Computed values

## PtAl2 (platinum dialuminide) (Fm-3m, cubic), fluorite structure, P = 4 GPa, (001)[110] shear, remaining stress components relaxed, shear stress and strain measured from the hydrostatically compressed reference
DFT-r2SCAN results
true shear stress at a shear strain of 1.4%: 0.72 GPa
true shear stress at a shear strain of 3.5%: 1.70 GPa
true shear stress at a shear strain of 7%: 3.47 GPa